- Sr2SnO4 (P4_2/ncm), Zn_Sn defect, 1/4 substitution: DFT (PBEsol) (remark: doubtful: the moment doesn't fit the electron count, so bands are partly filled on this k-mesh) net spin magnetization integrated over the cell 1.778 μ_B, highest spin magnetic moment among all atomic sites 0.336 μ_B
- V2Al3 (C2/m), neutral vanadium on the Al site (14-fold site), V-rich case, periodic cell with 30 atoms: PET-OMAD-S (machine-learned potential) formation energy 0.32 eV
- Sr2CaCu2 (P4/mbm), neutral Ar_i defect, 30-atom supercell, referenced to the pure elements: DFT (PBEsol) formation energy 2.62 eV
- YCu2Si2, thin (100)-oriented layer, ~8 Å thick: HISS calculated band-gap energy 0.00 eV
- Co3Sn7 (Im-3m), Sb_Sn defect (7-fold site), 1/28 substitution: DFT (PBEsol) substitution energy E_sub 0.26 eV
- Sr2CuPd (Cm): DFT-LDA (remark: doubtful: it includes the strain energy of another functional's geometry) ΔE_mix vs. R-3m SrCu and R-3m SrPd -61.14 meV per atom
- Ag15InSn4 (P4/mmm), neutral Sn-on-Ag antisite (site 4 of 6), 40-atom cell: r2SCAN meta-GGA average outward displacement of the defect's nearest neighbors 0.060 Å, displacement d_max of the most displaced host atom 0.117 Å
- FeCo2 (C2/m), (001) surface, 11.9 Å slab: HISS magnetization M 2.30 μB per atom
- YMn3Al4O12 (Im-3), Zn substituting for Mn, 1 in 6: r2SCAN meta-GGA (remark: not the ground state) highest spin magnetic moment among all atomic sites 3.768 μ_B
- La2MoO6 (I4_1/acd): HSE06 hybrid DFT (remark: doubtful: it includes the strain energy of another functional's geometry) formation energy -3.00 eV atom⁻¹
- Mg2Hf2SbAs (Cmcm): optB88-vdW (remark: doubtful: it includes the strain energy of another functional's geometry) formation energy -0.47 eV atom⁻¹
- CaCuSn (P4/nmm), (100) surface, 11.1 Å slab: DFT (PBEsol) electron work function 3.62 eV
- Ta3Ti2C5 (R-3m), Nb_Ti defect, x_Nb = 25%: SG4 N(E) within ~0.4 eV of EF 0.304 states/eV per atom
- Ti5Mo5Ge3Si3 (Cm), Zr_Ti defect (next to 2 Ge, 2 Mo, 3 Si and 4 Ti), 1/10 substitution: HSE06 hybrid DFT substitution energy E_sub 0.12 eV
- beta-RbCrCl3 (C2/m): r2SCAN+rVV10 (remark: not the ground state) highest spin magnetic moment among all atomic sites 3.575 μ_B
- BiBr (P-1), Sn_Bi defect (site 1 of 4), 1/16 substitution: HSE06+D3(BJ) (remark: doubtful: it includes the strain energy of another functional's geometry) substitution energy E_sub 0.31 eV